Within PET-OMat-S (machine-learned potential), neutral rhodium on the germanium site in Al₆RhGe₂ in P31m, no. 157 (54-atom supercell, referenced to the pure elements) is found to have a formation enthalpy of -2.5 eV.

Within vdW-DF-C09, the (112̄0) AlWV surface in P3m1, no. 156 (thickness t = 8.7 Å) is found to have a workfunction of 4.4 eV.